Computed values

Compound & Space group & Theory & Result \\
\hline
monoclinic AgPt5Mg6 & P2/m, no. 10 & DFT (r2SCAN) & calculated VBM–CBM gap 0.00 eV \\
rhombohedral Sn2Au7Rb4 & R-3m, no. 166 & DFT (r2SCAN) & rubidium 4p occupation number per atom 6.0; Rb 4p-band center vs. EF (occupied states) -12.80 eV; gold 5d occupation number per atom 9.8; Au 5d-band center vs. EF (occupied states) -4.46 eV; tin 5s occupation number per atom 1.5; Sn 5s-band center vs. EF (occupied states) -7.85 eV \\
tetragonal Hg2IBr & I4mm, no. 107 & r2SCAN+rVV10 & mean atomic volume 32.6 Å³ per atom \\
Rb2PtI4 & I4/mmm & r2SCAN+rVV10 shifted to the HSE06 gap & calculated absorption threshold measured from the band-gap energy 0.94 eV; absorption threshold for vertical transitions at α = 10 μm⁻¹ 3.55 eV; absorption coefficient at 589 nm from direct transitions 0.00 per μm; ideal solar conversion efficiency of a 0.5 micron thick PV cell without phonon-assisted absorption 2.2 % \\